| Formula | Symmetry | Method | Average electron effective mass [m_e] |
|---|---|---|---|
| Zn<sub>2</sub>GaNO<sub>2</sub> | Cmc2<sub>1</sub>, orthorhombic | PBEsol | 0.15 |